Simulation summary

Compound; Symmetry; Case; Functional; Remark; net magnetic moment μ [μB/atom]
Cl6CrInSn; P3; -; TASK; -; 0.3
AlMn2W; P4/mmm; -; PBEsol+SOC; doubtful; 0.2
Fe2NiSe4; C2/m; -1.5% biaxial strain in the (001) plane; DFT (LDA); -; 0.5
HfCoCu4; F-43m; -; hybrid DFT (HSE06); -; 0.3
FeGe2; I4/mcm; +3% uniaxial strain along [100], other dimensions held; DFT (r2SCAN); -; 0.6
F6GaKNi; P312; spins parallel; WC; -; 0.2
Al2CoHf2Ir2Ni; P-4m2; -2% uniaxial strain along [100]; DFT (r2SCAN); -; 0.1
Cr2N4TiZr; C2/m; spins up-up-down; DFT (PBEsol); -; 0.0
CuFePb; P4/nmm; -; rVV10; -; 0.8
AuCo2Sn; P4/mmm; -; DFT (LDA); -; 0.3
Co4Nb8Sb3Sn; Cm; on the lattice of Hf8Co4SnSb3; DFT (PBEsol); -; 0.2
F6Rb2Ru; P-3m1; on the lattice of Cs2RuF6; DFT (PBEsol); -; 0.2
CoO6Ti2V; R3; -; PBE+U; -; 0.0
Fe5Pd4Ru; Cmmm; -3% biaxial strain in the (100) plane; DFT (PBEsol); -; 1.5
FeMn3Sc2; P6_3/mmc; -; DFT (r2SCAN); -; 0.7
CrRh4; I4/m; -3% biaxial strain in the (001) plane, other dimensions held; DFT (PBEsol); -; 0.1
GaMn2Nb; Fm-3m; spins ferromagnetic; hybrid DFT (HSE06); -; 1.5
Co6PdRu; Pmm2; -; r2SCAN-L; -; 1.4
TiMn2Cd; P4/mmm; -; TM; doubtful; 1.0
GeNi9Pt2; P4/mmm; -; DFT (r2SCAN); -; 0.5
Al2CoPt; P2_1; -0.75% uniaxial strain along [100]; hybrid DFT (HSE06); -; 0.3
Fe2Ga2Se5; P-3m1; -; BEEF-vdW; not the ground state; 0.8
CrF6Tl; R-3; +1.5% biaxial strain in the (0001) plane, other dimensions held; DFT (LDA); -; 0.4
monoclinic iron(III) niobate; P2/c; -; LDA+U; -; 0.8
S2Te2VW; P-6m2; spins alternating (10-10) planes; rev-vdW-DF2; -; 0.0
alpha-O4TeV; -; +1.5% biaxial strain in the (100) plane; DFT (PBEsol); -; 0.2
CeAg2In; Fm-3m; -; EV93; -; 0.2
HfFe6Ge4Si2; P6/mmm; -; HSE12s; -; 0.0
BaO8V3; C2/m; -1% biaxial strain in the (001) plane; hybrid DFT (HSE06); -; 0.1
CrIr6Mo; P4/mmm; -4.5% uniaxial strain along [100]; DFT (r2SCAN); -; 0.3
SrCu3Ge4O12; Im-3; +2% biaxial strain in the (001) plane, other dimensions held; hybrid DFT (HSE06); -; 0.1
FeO6Pb2Sb; Fm-3m; -; hybrid DFT (HSE06); not the ground state; 0.5